First-principles data

Task: estimate the HSE result for L12 Pd3Sn in Pm-3m (+0.75% biaxial strain in the (111) plane).
Answer: energy relative to the unstrained structure 2.069 meV atom⁻¹ and mean biaxial stress (tension positive) 2.158 GPa

Q: What does r²SCAN give for InAlO₃ in R3m (+1% strain applied along the [112̄0] axis)?
A: The energy relative to the unstrained structure is 0.687 meV atom⁻¹ and the stress along the uniaxial loading direction (positive for tension) is 2.142 GPa.

Task: estimate the MACE-MPA-0 (machine-learned potential) result for Cr₂Mn₃Al in P4/mmm ((001) plane strained biaxially by +1.5%).
Answer: energy relative to the unstrained structure 4.979 meV atom⁻¹ and mean biaxial stress (tension positive) 4.444 GPa

Task: estimate the vdW-DF-C09 result for NaCuHgSnSe₄ in I4̄ ((110) plane strained biaxially by -1.2%).
Answer: energy relative to the unstrained structure 1.926 meV atom⁻¹ and mean biaxial stress (tension positive) -0.751 GPa

Task: estimate the MACE-MPA-0 (machine-learned potential) result for SrCO₃ (strontium carbonate) in R3m (+2% strain applied along the [11̄00] axis).
Answer: energy relative to the unstrained structure 1.686 meV atom⁻¹ and stress along the uniaxial loading direction (positive for tension) 1.976 GPa

Task: estimate the r²SCAN result for foordite (tin niobate) (ε_biax = -4.5% in the (001) plane, all other strains zero).
Answer: energy relative to the unstrained structure 52.89 meV atom⁻¹ and mean biaxial stress (tension positive) -15.95 GPa

Task: estimate the LDA result for Pb2CdI6 in P-31m (-2.25% biaxial strain in the (0001) plane).
Answer: energy relative to the unstrained structure 4.601 meV atom⁻¹ and mean biaxial stress (tension positive) -0.891 GPa

Task: estimate the GGA-PBEsol result for MgZn₂In₂O₆ in R3m ((112̄0) plane strained biaxially by -2%).
Answer: energy relative to the unstrained structure 5.330 meV atom⁻¹ and mean biaxial stress (tension positive) -3.284 GPa